gas-phase dissociation RhH(chd) → Rh(chd) + H, chd: 1,3-cyclohexadiene; CCSD(T)//ωB97X-D3(BJ) (remark: not checked against measurements; some of this molecule's thresholds have a large triples correction); 0 K bond dissociation energy: 3.10 eV
amorphous Si30B8O72 (borosilicate glass, 4 B : 15 Si), one HF molecule, at one cell's bottleneck, in a ring of 8 Si, 2 B and 10 O atoms, centred 2.1 Å from the nearest atom of the undisturbed glass, closest contact H to O 1.46 Å; transition-state theory on r2SCAN+rVV10 (remark: not checked against measurements; the glass is a bond-switching model; may hold only below about 10^3 Pa; uncertain by an order of magnitude or more; a real film may be far more permeable); common logarithm of that cell's permeation coefficient in mol/(m s Pa) for a dilute gas at 25 °C: -18.4